DFT results

Formula  System  Functional  Remark  Transition level above valence band of amorphous InGaZnO4 (+5/+4) [eV]
N replacing O near the interface of an amorphous SiO2 layer on amorphous InGaZnO4  3.0 Å into the amorphous InGaZnO4 from interface 1  HISS  one site in one model; one charge is only metastable; the glass itself may hold the carrier; includes a wider rearrangement of the stack; an unsure charge correction; the same calculation in HSE06 missed its lab check  3.61